With r2SCAN meta-GGA, we obtain for a Ga atom (neighbours O at 1.82, 1.83, 1.88 and 1.89 Å; nearest metal Zn at 3.16 Å; 4.67 Å from the defect) at an O vacancy (charge +1; the missing O was bonded to 1 Ga and 2 Zn; nearest metals Ga at 1.8 Å, Zn at 2.0 Å, Zn at 2.2 Å, Zn at 3.0 Å and Ga at 3.6 Å) in low-density amorphous structure of InGaZnO4 at 5.24 grams per cubic centimetre (remark: not checked against measurements; a learned potential made the glass; this method's Ga and In couplings were 30 to 70% too small in two measured radicals; the isotropic part lacks core polarization; this form is never the stable one in HSE06) a Fermi contact term of the ⁶⁹Ga nucleus of 83.9 MHz, a ⁶⁹Ga principal hyperfine coupling (smallest in magnitude) of 80.5 MHz, an intermediate-magnitude ⁶⁹Ga A-tensor principal component of 80.6 MHz and a ⁶⁹Ga hyperfine coupling A_zz (largest-magnitude principal value) of 90.7 MHz. Calculations on a Ga atom (neighbours O at 1.83, 1.88, 1.93, 1.95 and 2.14 Å; nearest metal Ga at 2.91 Å; 3.73 Å from the defect) at interstitial H (charge 0; as a hydroxyl; nearest metals Ga at 2.2 Å, Ga at 2.6 Å, Ga at 2.7 Å, Ga at 2.7 Å and Ga at 2.7 Å) in Ga2O3 (amorphous) with HSE06 on r2SCAN geometries (remark: not checked against measurements; a learned potential made the glass; this method's Ga and In couplings were 30 to 70% too small in two measured radicals; the isotropic part lacks core polarization; this form is never the stable one in HSE06) yield a Fermi contact term of the ⁶⁹Ga nucleus of -20.4 MHz, a ⁶⁹Ga principal hyperfine coupling (smallest in magnitude) of -20.0 MHz, an intermediate-magnitude ⁶⁹Ga A-tensor principal component of -20.3 MHz and a ⁶⁹Ga hyperfine coupling A_zz (largest-magnitude principal value) of -20.8 MHz.